Calculated properties

compound  space group  system  functional  result
Mg4IrNiIn2  P-6m2  -  r²SCAN+SOC  density of states N(E) averaged over approximately EF ± 0.4 eV 0.464 states/eV per atom
AuInSn  #8  -  TM  density of states N(E) averaged over approximately EF ± 0.4 eV 0.373 states/eV per atom
γ-vanadium dihydride  #225  neutral oxygen in an interstitial position (O_i), 24-atom simulation cell  DFT-HSE06  density of states N(E) averaged over approximately EF ± 0.4 eV 0.126 states/eV per atom; electron spin polarization in an energy window around EF -30.33 %; total magnetic moment per cell 12.02 Bohr magnetons
Y2NiSi3  #191  neutral nickel-on-silicon antisite defect (NiSi), 24-atom simulation cell  DFT-HSE06  density of states N(E) averaged over approximately EF ± 0.4 eV 0.379 states/eV per atom
Sc3Hf2ZrN6  #12  -  DFT-r2SCAN  density of states N(E) averaged over approximately EF ± 0.4 eV 0.230 states/eV per atom
Ti3GaC  R-3m  Ge substituting for Ga, 1 in 7  DFT-HSE06  density of states N(E) averaged over approximately EF ± 0.4 eV 0.460 states/eV per atom
SrLa2Ag2Al7  #12  indium replacing silver (InAg), on 1 of 6 sublattice sites  DFT-r2SCAN  density of states N(E) averaged over approximately EF ± 0.4 eV 0.362 states/eV per atom
L12 TaRh3  -  indium replacing tantalum (InTa), on 1 of 8 sublattice sites  DFT (LDA)  density of states N(E) averaged over approximately EF ± 0.4 eV 0.679 states/eV per atom
IrCo6Pt  #47  neutral platinum-site vacancy (VPt), 32-atom simulation cell  DFT-PBEsol  density of states N(E) averaged over approximately EF ± 0.4 eV 1.298 states/eV per atom; electron spin polarization in an energy window around EF -40.12 %; total magnetic moment per cell 41.75 Bohr magnetons; highest spin moment of any atom 1.811 Bohr magnetons
D022 niobium trialuminide  #139  sodium replacing aluminum (NaAl) (site 2 of 2), x_Na = 2.08%  DFT-PBEsol  density of states N(E) averaged over approximately EF ± 0.4 eV 0.240 states/eV per atom
MgAu2Al  #139  -  optPBE-vdW  density of states N(E) averaged over approximately EF ± 0.4 eV 0.290 states/eV per atom
Ga4NP2As  P3m1  neutral Ga-on-As antisite, 32-atom cell  vdW-DF-C09  density of states N(E) averaged over approximately EF ± 0.4 eV 0.071 states/eV per atom
Hf2ZrSnSe8  #10  neutral lithium in an interstitial position (Li_i), 24-atom simulation cell  rVV10  density of states N(E) averaged over approximately EF ± 0.4 eV 0.191 states/eV per atom
Hf3TiTa4Cr4  P2/m  -  DFT-PBEsol  density of states N(E) averaged over approximately EF ± 0.4 eV 0.979 states/eV per atom; Voigt–Reuss–Hill shear modulus 61.39 GPa; isotropic Young's modulus in the Voigt–Reuss–Hill (VRH) scheme 165.4 GPa; highest Γ-point phonon frequency of the simulation cell 342.9 cm⁻¹; mixing energy relative to TiTaCr and HfTaCr in the Imma structure 5.637 meV per atom; VRH Poisson's ratio 0.347
Ti2PdAl8  P4/mmm  neutral Ti-on-Pd antisite, 44-atom cell  rev-vdW-DF2  density of states N(E) averaged over approximately EF ± 0.4 eV 0.514 states/eV per atom
LaIn2Sn  #123  barium replacing lanthanum (BaLa), on 1 of 8 sublattice sites  HSEsol  density of states N(E) averaged over approximately EF ± 0.4 eV 0.415 states/eV per atom
ScNb2B6  P-31m  -  DFT-r2SCAN  density of states N(E) averaged over approximately EF ± 0.4 eV 0.218 states/eV per atom
LiBa3Ta2O9  #164  zirconium replacing tantalum (ZrTa), on 1 of 6 sublattice sites  DFT-PBEsol  density of states N(E) averaged over approximately EF ± 0.4 eV 0.700 states/eV per atom
Hf2Ge  #140  -  rev-vdW-DF2  density of states N(E) averaged over approximately EF ± 0.4 eV 0.446 states/eV per atom
ScZr2PdCu2Al3  #38  -  HSEsol  density of states N(E) averaged over approximately EF ± 0.4 eV 0.498 states/eV per atom
GaGe2Sb  I-42d  -  r²SCAN+SOC  density of states N(E) averaged over approximately EF ± 0.4 eV 0.045 states/eV per atom
VIr3  #221  gold replacing vanadium (Au_V), on 1 of 8 sublattice sites  DFT-HSE06  density of states N(E) averaged over approximately EF ± 0.4 eV 0.453 states/eV per atom
Ti3Au2In  #123  -  DFT-PBEsol  density of states N(E) averaged over approximately EF ± 0.4 eV 1.179 states/eV per atom; electron spin polarization in an energy window around EF 0.43 %; highest spin moment of any atom 0.189 Bohr magnetons
ScTiSnN  #164  neutral tin-on-titanium antisite defect (SnTi), 32-atom simulation cell  BEEF-vdW  density of states N(E) averaged over approximately EF ± 0.4 eV 0.477 states/eV per atom